DFT results

Mn4Rh4CuIr3Si4 (P-43m) by MACE-MPA-0 (machine-learned potential) → G_Hill 34.33 GPa, polycrystalline Young's modulus (Hill) 97.68 GPa, c11 238.0 GPa, c12 196.7 GPa, c44 48.29 GPa, Poisson's ratio (Voigt–Reuss–Hill average) 0.423
PbHOBr (P63mc) by MACE-MPA-0 (machine-learned potential) → G_Hill 11.70 GPa, polycrystalline Young's modulus (Hill) 31.80 GPa, c11 54.35 GPa, c12 31.70 GPa, c13 27.39 GPa, c33 56.11 GPa
Cd2SeTe (Pmn21) by bond-order (force field) → G_Hill 18.34 GPa, polycrystalline Young's modulus (Hill) 48.22 GPa, Poisson's ratio (Voigt–Reuss–Hill average) 0.315, isotropic aggregate VP 3.404 km s⁻¹, S-wave velocity of the polycrystalline material 1.769 km s⁻¹, elastic Debye temperature θD 188.5 K
RhCo2Ni8 (C2/m) by PET-OMat-S (machine-learned potential) → G_Hill 94.72 GPa, polycrystalline Young's modulus (Hill) 244.2 GPa, Poisson's ratio (Voigt–Reuss–Hill average) 0.289, isotropic aggregate VP 5.841 km s⁻¹, S-wave velocity of the polycrystalline material 3.183 km s⁻¹, elastic Debye temperature θD 473.2 K